KAuTe4 (space group P2/c) by r²SCAN+rVV10 => ρ_calc 5.86 g/cc, decomposition energy ΔEd (compound minus competing phases) 50 meV/atom, cohesion energy 2.80 eV atom⁻¹
Na2CuBe3P3 (space group P6_3mc) by PBEsol => ρ_calc 2.71 g/cc
CsRbS (space group P6_3/mmc) by r2SCAN => ΔEf -1.18 eV atom⁻¹
Sc2Sb (space group I4/mmm) by r²SCAN+rVV10 => largest local moment 0.55 Bohr magnetons, saturation magnetisation μ_0M_s 0.22 T, magnitude of the spin polarisation P at the Fermi energy 7 %, magnetic energy difference ΔE = E_other − EFM (lowest-energy other order) 6 meV per magnetic atom